First-principles data

| compound | space group | system | method | remark | result |
|---|---|---|---|---|---|
| BiSe2 | C2/m | antimony substituting for selenium, site 4i at 0.39 0 0.93 | r2SCAN+rVV10 with HSE06 band edges | further charges may be stable | (+3/-1) transition level above the valence band 0.50 eV; (+3/-1) transition level below the conduction band 0.53 eV |
| Mn0.25Ga0.75Pd2 | Pnma | random mixed crystal | r2SCAN | - | site-averaged size of the atomic-sphere spin moment on manganese 4.14 Bohr magnetons |
| MnSO3·3H2O(001) slab | P2_1/c | a half-occupied layer of H termination above a half-occupied layer of H and O, from the bulk band edges | r2SCAN+U+rVV10 | - | electron affinity 0.5 eV |
| SnF4 | I4/mmm | oxygen substituting for fluorine, site 4c at 0 0.5 0, in the growth that favours it most | r2SCAN+rVV10 with HSE06 band edges | further charges may be stable | defect formation energy with EF halfway between the VBM and CBM 2.03 eV |
| Ca3AlN3 | P21/c | interstitial N | r2SCAN with HSE06 band edges | further charges may be stable | number of unpaired electrons in the +3 charge state 0.00; number of unpaired electrons in the +1 charge state 2; number of unpaired electrons in the 0 charge state 1; number of unpaired electrons in the -1 charge state 0.00; number of unpaired electrons in the -3 charge state 0.00 |
| ordered Cd0.5Zn0.5Se | P3m1 | nitrogen substituting for selenium, site 1b at 1/3 2/3 0.85 | HSE06 | further charges may be stable | acceptor ionization energy (0/-1) 0.19 eV; (0/-1) acceptor level below the conduction band 1.56 eV |
| Ag2Al2Te3Se | C2 | Si on Al's site, in the growth that favours it most | r2SCAN+rVV10 with HSE06 band edges | further charges may be stable | defect formation energy with EF halfway between the VBM and CBM 0.81 eV |
| ErPrH2Cl4 | P-6m2 | zirconium substituting for erbium, in equilibrium with the phases into which the crystal would decompose | r2SCAN+rVV10 with HSE06 band edges | - | defect formation energy with EF halfway between the VBM and CBM 1.42 eV |
| Bi2AgSe3Cl | P2_1/m | strontium substituting for silver, in the growth that favours it most | r2SCAN+rVV10 with HSE06 band edges | - | energy of formation for net charge +1 with the electron chemical potential at the VBM 1.02 eV; energy of formation for net charge 0 with the electron chemical potential at the VBM 2.12 eV |
| Bi2OSe2(102) slab | P4/nmm | Se termination above Se and O, from the bulk band edges | HSE06 | - | electron affinity 4.9 eV |
| Sr4As2O | I4/mmm | As vacancy | DD-RSH-CAM | further charges may be stable | (+3/+2) triple donor level above the valence band 0.24 eV; (+3/+2) triple donor level below the conduction band 1.83 eV; (+2/+1) double donor level above the valence band 1.06 eV; (+2/+1) double donor level below the conduction band 1.01 eV; (+1/0) donor level above the valence band 2.07 eV; donor ionization energy (+1/0) 0.00 eV |
| K2NiF4-type ZrBa2O4 | - | potassium substituting for barium | r2SCAN with HSE06 band edges | - | acceptor ionization energy (0/-1) 0.84 eV; (0/-1) acceptor level below the conduction band 3.76 eV |
| Ru2Y7Te2(011) slab | Imm2 | Y termination above Y and Te | r2SCAN | - | average surface energy 0.72 J/m²; mean tensile surface stress τ (in-plane average) 1.6 N/m |
| 9R-BaRuO3 | R-3m | (10-14) surface, ending in half a plane of O over Ru, from the bulk band edges | HSE06 | - | electron affinity 3.6 eV |
| ferroelectric orthorhombic HfO2 | - | molybdenum substituting for hafnium | r2SCAN with HSE06 band edges | - | (-1/-2) double acceptor level above the valence band 5.15 eV; (-1/-2) double acceptor level below the conduction band 0.93 eV; (-2/-3) triple acceptor level above the valence band 5.26 eV; (-2/-3) triple acceptor level below the conduction band 0.82 eV; (-3/-4) transition level above the valence band 5.42 eV; (-3/-4) transition level below the conduction band 0.67 eV |
| BaHf(PO4)2 | C2/m | (001) surface, ending in half a plane of Ba over O | r2SCAN | - | surface energy 0.7 J/m² |
| In2ZnTeSe3(001) slab | P1 | a half-occupied layer of In termination above 2 Se, from the bulk band edges | r2SCAN+rVV10 | - | ionization potential 5.8 eV |
| AgCuAl2S4 | I-42m | Ag on Cu's site, in the growth that favours it most | r2SCAN with HSE06 band edges | - | defect formation energy with EF halfway between the VBM and CBM 0.19 eV |
| CaV0.5Sn0.5O3 | Pnma | random mixed crystal | r2SCAN+U | - | E_f -2.7 eV/atom |
| Sc5SbS4 | Immm | - | r2SCAN | - | E_f -1.8 eV/atom |
| Bi2NdLi3(01-11) slab | P-3m1 | Li termination above Bi | r2SCAN | - | vacuum work function 3.5 eV |
| BiFeIrO6 | P-31c | (10-10) surface, ending in BiO2 (out of BiIrO4) over IrO2 (out of BiIrO4) and 2 O | r2SCAN | - | mean tensile surface stress (τ11 + τ22)/2 1.1 N/m |
| Hf4ScN5 | I4/m | - | r2SCAN | - | E_f -2.0 eV/atom |
| Au2BaGeTe4(011) slab | I222 | Ba termination above Te | r2SCAN+rVV10 | - | vacuum work function 2.8 eV |
| La2Ta3O8S2 | Pnnm | Ta vacancy, site 4e at 0 0 0.29 | HSE06 | - | (+1/0) donor level above the valence band 0.48 eV; donor ionization energy (+1/0) 1.32 eV; (-2/-3) triple acceptor level above the valence band 1.17 eV; (-2/-3) triple acceptor level below the conduction band 0.63 eV |
| C22H14 | P2_1 | hydrogen vacancy, site 2a at 0.28 0.11 0.93, in equilibrium with the phases into which the crystal would decompose | r2SCAN+rVV10 with HSE06 band edges | - | defect formation energy with EF halfway between the VBM and CBM 2.29 eV |
| AgGaS2 | Pna21 | self-trapped electron | r2SCAN | no self-trapped carrier was found | EST 0.00 eV |
| ThCr2Si2-type Ir2TbSi2(101) slab | - | a half-occupied layer of Tb termination above Ir | r2SCAN | - | displacement of surface terbium atoms away from the middle of the slab -0.19 angstrom |
| CsTl | Fddd | (011) surface, ending in Cs over Cs and Cs | r2SCAN | - | lowest empty surface level below the bottom of the conduction band 0.11 eV; mean tensile surface stress (τ11 + τ22)/2 0.3 N/m |
| shandite SnInCo3S2 | - | tin vacancy, in the growth that favours it most | r2SCAN with HSE06 band edges | - | energy of formation for net charge +1 with the electron chemical potential at the VBM 2.30 eV; energy of formation for net charge 0 with the electron chemical potential at the VBM 2.65 eV; energy of formation for net charge -1 with the electron chemical potential at the VBM 3.05 eV; energy of formation for net charge -3 with the electron chemical potential at the VBM 4.77 eV; energy of formation for net charge -4 with the electron chemical potential at the VBM 5.68 eV |
| beta-Ga2O3 | - | lithium substituting for gallium adjacent to a lithium interstitial | HSE06 | - | total magnetisation (charge state +1) 2 Bohr magnetons; total magnetisation (charge state 0) 1 Bohr magnetons; total magnetisation (charge state -1) 0 Bohr magnetons |
| Cu2HgSnTe2S2 | I-42m | random alloy | r2SCAN+rVV10 | - | mixing energy 31.5 meV/atom; alloy interaction parameter 0.252 eV per shared site; ρ 6.34 g/cc; volume expansion relative to Vegard's rule -0.2 % |